DFT results

Within AM05, BaB$_{2}$PbO$_{6}$ in R$\bar{3}$ is found to have a calculated bandgap of 2.1 eV.
In experiments on unstrained CoPt (phase not stated), the band gap is 0 eV (metallic, no gap). Within HSE06, fct CoPt (+2.4% uniaxial strain along [110]) is found to have a calculated bandgap of 0.0 eV.
MoRh$_{5}$ in P$\bar{6}$2m (on the lattice of MoPd5) was studied in PBEsol, where its calculated bandgap equals 0.0 eV.
Within HSE06, ZrPdAuSn in F$\bar{4}$3m (on the lattice of ZrPdCuSn) is found to have a calculated bandgap of 0.0 eV.